Calculated properties

Formula; Method; Remark; Result
amorphous Ga6Ge37Te57; r2SCAN+rVV10; a learned potential made the glass; "harmonic heat capacity (100 K) 0.189 J/(g K); harmonic heat capacity (150 K) 0.214 J/(g K); harmonic heat capacity (200 K) 0.225 J/(g K); harmonic heat capacity (250 K) 0.230 J/(g K); harmonic heat capacity (300 K) 0.233 J/(g K); harmonic heat capacity (400 K) 0.236 J/(g K)"
Co22Fe48P25Si5 glass; DFT-r2SCAN; a learned potential made the glass; "harmonic heat capacity (500 K) 0.488 J/(g K); harmonic heat capacity (600 K) 0.494 J/(g K)"
amorphous Si0.65Y0.24Al0.11O1.825; r2SCAN+rVV10; a learned potential made the glass; "harmonic heat capacity (100 K) 0.239 J/(g K); harmonic heat capacity (150 K) 0.368 J/(g K); harmonic heat capacity (200 K) 0.473 J/(g K); harmonic heat capacity (250 K) 0.559 J/(g K); harmonic heat capacity (300 K) 0.629 J/(g K); harmonic heat capacity (400 K) 0.732 J/(g K)"
amorphous SiBOxNy (Si:B = 79:21, O:N = 82:18); r2SCAN+rVV10; a learned potential made the glass; "harmonic heat capacity (100 K) 0.248 J/(g K); harmonic heat capacity (150 K) 0.400 J/(g K); harmonic heat capacity (200 K) 0.532 J/(g K); harmonic heat capacity (250 K) 0.647 J/(g K); harmonic heat capacity (300 K) 0.745 J/(g K); harmonic heat capacity (400 K) 0.899 J/(g K)"
Co39Si5W56 glass; DFT-r2SCAN; "a learned potential made the glass; some cells are partly ordered"; "harmonic heat capacity (500 K) 0.191 J/(g K); harmonic heat capacity (600 K) 0.192 J/(g K)"
amorphous B0.7Si0.16Al0.14O1.58; r2SCAN+rVV10; "a learned potential made the glass; the cells have voids"; "harmonic heat capacity (500 K) 1.14 J/(g K); harmonic heat capacity (600 K) 1.23 J/(g K)"
amorphous Ga22S25Te53; r2SCAN+rVV10; "a learned potential made the glass; the alloy has partly unmixed"; "harmonic heat capacity (100 K) 0.191 J/(g K); harmonic heat capacity (150 K) 0.225 J/(g K); harmonic heat capacity (200 K) 0.243 J/(g K); harmonic heat capacity (250 K) 0.253 J/(g K); harmonic heat capacity (300 K) 0.259 J/(g K); harmonic heat capacity (400 K) 0.265 J/(g K)"
amorphous As9Ge43Se23Te25; r2SCAN+rVV10; a learned potential made the glass; "harmonic heat capacity (100 K) 0.205 J/(g K); harmonic heat capacity (150 K) 0.241 J/(g K); harmonic heat capacity (200 K) 0.257 J/(g K); harmonic heat capacity (250 K) 0.266 J/(g K); harmonic heat capacity (300 K) 0.271 J/(g K); harmonic heat capacity (400 K) 0.276 J/(g K)"
amorphous Ga78Sn22 oxide; r2SCAN+rVV10; a learned potential made the glass; "harmonic heat capacity (100 K) 0.186 J/(g K); harmonic heat capacity (150 K) 0.281 J/(g K); harmonic heat capacity (200 K) 0.356 J/(g K); harmonic heat capacity (250 K) 0.412 J/(g K); harmonic heat capacity (300 K) 0.455 J/(g K); harmonic heat capacity (400 K) 0.510 J/(g K)"
amorphous Sb28Ge21Si6Te45; r2SCAN+rVV10; a learned potential made the glass; "harmonic heat capacity (500 K) 0.227 J/(g K); harmonic heat capacity (600 K) 0.228 J/(g K)"
Fe90Nb5Ta5 glass; DFT-r2SCAN; "a learned potential made the glass; some cells are partly ordered"; "harmonic heat capacity (500 K) 0.379 J/(g K); harmonic heat capacity (600 K) 0.382 J/(g K)"
amorphous Ge41S5Se29Si25; r2SCAN+rVV10; a learned potential made the glass; "harmonic heat capacity (500 K) 0.391 J/(g K); harmonic heat capacity (600 K) 0.396 J/(g K)"